formula & symmetry & system & functional & remark & defect formation energy [eV] \\
\hline
Ti$_2$NbC$_2$N & I4mm & neutral C$_{i}$ center, 30-atom supercell, elemental reference states & r2SCAN+SOC & doubtful: it includes the strain energy of another functional's geometry & 4.9 \\
Nb$_6$FeRh & Pm$\bar{3}$ & neutral Nb$_{Rh}$ center, 32-atom supercell, elemental reference states & DFT-PBEsol & - & 1.6 \\
TaMnPt$_2$ & P4/mmm & neutral V$_{Mn}$ center, 32-atom supercell, elemental reference states & SevenNet-0 (machine-learned potential) & doubtful: it relaxed to a cell whose proportions differ from the given one's by over 8% & 1.3 \\
Ba$_2$MgAu$_4$Zn$_3$ & P$\bar{4}$m2 & neutral V$_{Au}$ center (site 3 of 3), 30-atom supercell, elemental reference states & DFT-HSE06 & doubtful: it includes the strain energy of another functional's geometry & 1.6 \\
ordered In$_{0.5}$Al$_{0.5}$P & Cm & neutral P$_{In}$ center (site 1 of 3), 36-atom supercell, elemental reference states & DFT (LDA) & doubtful: it includes the strain energy of another functional's geometry & 2.1 \\
ordered Sn$_{0.0625}$Ge$_{0.9375}$ & R3m & neutral V$_{Ge}$ center (site 14 of 15), 48-site supercell, μ_Sn at the Sn-rich limit & DFT (LDA) & doubtful: it includes the strain energy of another functional's geometry & 2.5 \\
ordered Sn$_{0.125}$Si$_{0.875}$C & C2 & neutral C$_{i}$ center, 48-atom supercell, elemental reference states & DFT-PBEsol & - & 5.5 \\
Ge2Si & Pmm2 & neutral Si vacancy (site 3 of 4), 48-atom cell, Si-rich & DFT-r2SCAN & - & 3.3 \\
AlB$_2$P$_3$ & P3m1 & neutral Al$_{P}$ center (site 4 of 6), 36-atom supercell, elemental reference states & DFT-HSE06 & doubtful: it includes the strain energy of another functional's geometry & 2.5 \\
La$_2$TiIr$_3$Si$_4$ & P$\bar{4}$m2 & neutral V$_{Si}$ center (site 3 of 3), 30-atom supercell, elemental reference states & DFT-PBEsol & - & 2.8 \\
Zr7In & Fm-3m & neutral Zr vacancy (next to 2 In and 10 Zr), 32-atom cell, In-rich & DFT (LDA) & doubtful: it includes the strain energy of another functional's geometry & 2.3 \\
V$_5$P$_3$N & P6$_3$/mcm & neutral O$_{i}$ center, 36-atom supercell, elemental reference states & DFT-HSE06 & doubtful: it includes the strain energy of another functional's geometry & 2.1 \\
Sc$_6$Sb$_2$As$_3$Te & C2/m & neutral Te$_{As}$ center (site 1 of 2), 36-atom supercell, elemental reference states & DFT-PBEsol & - & 0.6 \\
NiSe$_2$O$_5$ & C2/c & neutral V$_{O}$ center (site 1 of 3), 32-atom supercell, elemental reference states & DFT-HSE06 & - & 1.7 \\
Sn$_2$Si$_4$C$_3$Ge$_3$ & P1 & neutral Sn$_{Ge}$ center (next to 3 Si and 1 Sn), 24-atom supercell, elemental reference states & DFT (LDA) & doubtful: it includes the strain energy of another functional's geometry & 0.7 \\
Ru$_3$PdAl$_4$ & Pmmm & neutral V$_{Al}$ center (next to 6 Al, 2 Pd and 6 Ru), 32-atom supercell, elemental reference states & DFT-r2SCAN & - & 4.5 \\
TaWSSe$_3$ & P3m1 & neutral V$_{W}$ center (next to 6 Se), 36-atom supercell, elemental reference states & DFT-HSE06 & doubtful: it includes the strain energy of another functional's geometry & 5.9 \\
Zr2RuGa8 & P4/mmm & neutral Ru-on-Zr antisite, 44-atom cell, from the pure elements & DFT-PBEsol & - & 2.9 \\
Mo$_2$Zn$_9$Al$_3$ & P$\bar{3}$m1 & neutral Al$_{Mo}$ center, 42-atom supercell, elemental reference states & r2SCAN+rVV10 & - & 2.1 \\
SrMgLaIn & F$\bar{4}$3m & neutral La$_{Mg}$ center, 32-atom supercell, elemental reference states & DFT-HSE06 & doubtful: it includes the strain energy of another functional's geometry & 1.0 \\
K$_3$Cu$_2$O$_4$ & Cmcm & neutral H$_{i}$ center, 36-atom supercell, elemental reference states & DFT-PBEsol & - & -0.6 \\
L12 ScIr$_3$ & Pm$\bar{3}$m & neutral Sc$_{Ir}$ center, 32-site supercell, μ_Sc at the Sc-rich limit & PET-MAD-S 1.6 (machine-learned potential) & - & -1.4 \\
Ta$_6$RhPt$_5$ & Immm & neutral Rh$_{Ta}$ center (next to 6 Pt, 2 Rh and 4 Ta), 36-atom supercell, elemental reference states & DFT-r2SCAN & - & 0.3 \\
Zr8C4O & P-4m2 & neutral C vacancy (site 1 of 3), 26-atom cell, from the pure elements & DFT-PBEsol & - & 2.1 \\
Mg$_2$Cd$_4$S$_3$Se$_3$ & P3m1 & neutral V$_{Se}$ center (next to 3 Cd and 1 Mg), 48-atom supercell, elemental reference states & DFT-HSE06 & doubtful: it includes the strain energy of another functional's geometry & 3.2 \\
Hf$_2$IrAl$_8$ & P4/mmm & neutral C$_{i}$ center, 33-atom supercell, elemental reference states & DFT (LDA) & doubtful: it includes the strain energy of another functional's geometry & 0.5 \\
trigonal Al$_4$GaInP$_6$ & P3m1 & neutral Al on the In site (AlIn), supercell size: 48 atoms, reference: pure elements & DFT-HSE06 & doubtful: it includes the strain energy of another functional's geometry & -1.1 \\
Ba$_4$Bi$_2$S & C2/m & neutral S$_{i}$ center, 28-atom supercell, elemental reference states & DFT-r2SCAN & - & -2.0 \\
Ba2ScBiO6 & R-3 & neutral Ba vacancy, 30-atom cell, from the pure elements & DFT-PBEsol & - & 9.3 \\
Ca$_2$YCu$_2$ & P4/mbm & neutral V$_{Y}$ center, 30-atom supercell, elemental reference states & DFT-PBEsol & - & 0.9 \\
In$_2$Ga$_4$PAs$_5$ & P3m1 & neutral As$_{Ga}$ center (site 3 of 4), 36-atom supercell, elemental reference states & DFT-HSE06 & doubtful: it includes the strain energy of another functional's geometry & 2.3 \\
Gd$_3$CoAlS$_7$ & P6$_3$ & neutral V$_{S}$ center (site 3 of 3), 24-atom supercell, elemental reference states & DFT-HSE06 & doubtful: it includes the strain energy of another functional's geometry & 2.1 \\